Computed values

Crystal	Symmetry	Theory	Mean Hubbard parameter U for the p states of the most electronegative anion (ACBN0) [eV]
Mg$_{2}$PdF$_{6}$ (magnesium palladium fluoride)	P$\bar{3}$1m	PBEsol with ACBN0's U's	11.60